crystal  case  theory  remark  result
H_i defect in amorphous In-La oxide, cation ratio In:La = 5:1  Fermi energy at EC, chemical potential set by ½H2  HSE06 (relaxed in HSE06)  a learned potential made the glass; not checked against measurements  standard deviation of the defect formation energy across sites (q = +1) 0.31 eV; intersite standard deviation of the energy of formation at charge -1 (hydride centres only at charge -1) 0.35 eV
chlorine substituting for oxygen in amorphous indium gallium zinc oxide (In:Ga:Zn = 2:3:1)  EF = EC, with ½Cl2 and ½O2 as reference states  HSE06 (relaxed in HSE06)  a learned potential made the glass; not checked against measurements  standard deviation of the defect formation energy across sites (q = +1) 0.36 eV
H_i in a-In-Ga-Sn-O (In:Ga:Sn = 4:1:1)  Fermi energy at EC, chemical potential set by ½H2  DD-PBE0  a learned potential made the glass; not checked against measurements  standard deviation of the defect formation energy across sites (q = +1) 0.25 eV; intersite standard deviation of the energy of formation at charge -1 (hydride centres only at charge -1) 0.38 eV